{"compound": "reaction Rh(CH2CHCHCH2)(Cp)* → Rh(CH2CHCCH2)(Cp)* + H* on Rh(111) precovered with 5.7 NH per nm²", "system": "1.57 nm² cell", "method": "harmonic transition-state theory on rev-vdW-DF2", "remark": "this method missed its lab check on clean surfaces' barriers; an adsorbate's ring lies on the surface, and has nearly left its metal; an adsorbed state may be short-lived; may be too fast, as any rise to the separated fragments isn't counted", "lg(k_fwd/s⁻¹) at 200 °C": 1.0, "lg(k_fwd/s⁻¹) at 300 °C": 3.1, "lg(k_fwd/s⁻¹) at 400 °C": 4.5}
{"compound": "the reaction Ir(C2H4)2(Cp)* → Ir(C2H4)(Cp)* + C2H4* on Ir(100)", "method": "harmonic transition-state theory on optB88-vdW//rev-vdW-DF2", "remark": "the same calculation in rev-vdW-DF2 missed its lab check on barriers", "lg(k_fwd/s⁻¹) at 200 °C": 1.1, "lg(k_fwd/s⁻¹) at 300 °C": 3.5, "lg(k_fwd/s⁻¹) at 400 °C": 5.2, "log10 of the reactive uptake coefficient per gas-surface collision at T = 300 °C": -0.6}
{"compound": "the reaction CH3CH2OH* → CH2CH2OH* + H* on Ru(0001) precovered with 2.9 tmm per nm²", "system": "1.02 nm² cell, tmm: trimethylenemethane", "method": "harmonic transition-state theory on optB88-vdW//rev-vdW-DF2", "remark": "the same calculation in rev-vdW-DF2 missed its lab check on clean surfaces' barriers", "lg(k_fwd/s⁻¹) at 200 °C": -4.9, "lg(k_fwd/s⁻¹) at 300 °C": -2.3, "lg(k_fwd/s⁻¹) at 400 °C": -0.4, "log10 of the reverse rate constant in s⁻¹ at 300 °C, per site at unit coverages": 5.4, "log10 of the reactive sticking probability at 300 °C, assuming no blocking by the layer": -14.4}
{"compound": "reaction MoCp(CO)(NO)* → MoCp(NO)* + CO* on Mo(321)", "method": "harmonic transition-state theory on RPBE//rev-vdW-DF2", "lg(k_fwd/s⁻¹) at 200 °C": 7.4, "lg(k_fwd/s⁻¹) at 300 °C": 8.4, "lg(k_fwd/s⁻¹) at 400 °C": 9.1, "log10 of the reverse rate constant in s⁻¹ at 300 °C, per site at unit coverages": 10.7}
{"compound": "reaction Al(N(CH3)2)2(acac)* → Al(N(CH3)2)2* + acac* on Al-terminated NiAl(100)", "system": "acac: acetylacetonate", "method": "harmonic transition-state theory on r2SCAN+rVV10//rev-vdW-DF2", "remark": "the same calculation in rev-vdW-DF2 missed its lab check on barriers; DFT didn't follow the whole path", "lg(k_fwd/s⁻¹) at 200 °C": -0.5, "lg(k_fwd/s⁻¹) at 300 °C": 1.9, "lg(k_fwd/s⁻¹) at 400 °C": 3.7, "log10 of the reverse rate constant in s⁻¹ at 300 °C, per site at unit coverages": 2.5, "log10 of the reactive uptake coefficient per gas-surface collision at T = 300 °C": 0.0}
{"compound": "the reaction Cu(P(CH3)3)(acac)* → Cu(acac)* + P(CH3)3* on Al-terminated θ-CuAl2(001) precovered with 1.6 acac per nm²", "system": "1.83 nm² cell, acac: acetylacetonate", "method": "harmonic transition-state theory on RPBE//rev-vdW-DF2", "remark": "the surface itself rearranges; an adsorbed state may be short-lived; it may split as it lands; the saddle has no imaginary mode on a rigid slab; may be too fast, as any rise to the separated fragments isn't counted", "lg(k_fwd/s⁻¹) at 200 °C": 2.3, "lg(k_fwd/s⁻¹) at 300 °C": 4.1, "lg(k_fwd/s⁻¹) at 400 °C": 5.3}
{"compound": "reaction Ti(CH2)* → Ti* + CH2* on Si/Ti-terminated C54-TiSi2(131) (axes a < b < c)", "method": "harmonic transition-state theory on RPBE//rev-vdW-DF2", "lg(k_fwd/s⁻¹) at 200 °C": 8.6, "lg(k_fwd/s⁻¹) at 300 °C": 9.4, "lg(k_fwd/s⁻¹) at 400 °C": 10.0, "log10 of the reverse rate constant in s⁻¹ at 300 °C, per site at unit coverages": 8.7}
{"compound": "reaction AlCpI2* → AlI2* + (Cp)* on Al/Cu-terminated η2-CuAl(001) (axes b < c < a)", "method": "harmonic transition-state theory on rev-vdW-DF2", "remark": "this method missed its lab check on barriers; an adsorbate's ring lies on the surface, and has nearly left its metal", "lg(k_fwd/s⁻¹) at 200 °C": 3.0, "lg(k_fwd/s⁻¹) at 300 °C": 4.8, "lg(k_fwd/s⁻¹) at 400 °C": 6.0}
{"compound": "reaction HfCp2Cl2* + SiCl3* → HfCp2Cl* + SiCl4* on Si-terminated HfSi(210) (axes b < c < a)", "method": "harmonic transition-state theory on RPBE//rev-vdW-DF2", "remark": "only an estimate, as no saddle converged; further bonds break past the saddle", "log10 of the forward rate coefficient in s⁻¹ per surface site at 200 °C, for unit coverages of the reactants": -9.9, "log10 of the forward rate coefficient in s⁻¹ per surface site at 300 °C, for unit coverages of the reactants": -5.8, "log10 of the forward rate coefficient in s⁻¹ per surface site at 400 °C, for unit coverages of the reactants": -2.9}
{"compound": "reaction RuO4* → RuO3* + O* on Ru/Si-terminated CsCl-type RuSi(110) with 16.5 Ru per nm² preadsorbed", "system": "0.97 nm² cell", "method": "harmonic transition-state theory on RPBE//rev-vdW-DF2", "remark": "the surface itself rearranges; it may split as it lands; the program warned about an electronic state; may be too fast, as any rise to the separated fragments isn't counted", "lg(k_fwd/s⁻¹) at 200 °C": 12.3, "lg(k_fwd/s⁻¹) at 300 °C": 12.4, "lg(k_fwd/s⁻¹) at 400 °C": 12.5}
{"compound": "the reaction Ru(CH3CH(CH2)CH3)Cl(CO)3* → Ru(CH3C(CH2)CH3)Cl(CO)3* + H* on Al/Ru-terminated RuAl(110)", "method": "harmonic transition-state theory on RPBE//rev-vdW-DF2", "remark": "a ligand is bound by another atom than usual", "lg(k_fwd/s⁻¹) at 200 °C": -3.2, "lg(k_fwd/s⁻¹) at 300 °C": -0.5, "lg(k_fwd/s⁻¹) at 400 °C": 1.5, "log10 of the reverse rate constant in s⁻¹ at 300 °C, per site at unit coverages": -4.4}
{"compound": "Al(CH3)F2* → Al(CH3)F* + F* over the clean Al-terminated D023-ZrAl3(110) surface", "method": "harmonic transition-state theory on RPBE//rev-vdW-DF2", "lg(k_fwd/s⁻¹) at 200 °C": 9.3, "lg(k_fwd/s⁻¹) at 300 °C": 10.0, "lg(k_fwd/s⁻¹) at 400 °C": 10.5, "log10 of the reverse rate constant in s⁻¹ at 300 °C, per site at unit coverages": 11.2, "log10 of the reactive uptake coefficient per gas-surface collision at T = 300 °C": 0.0}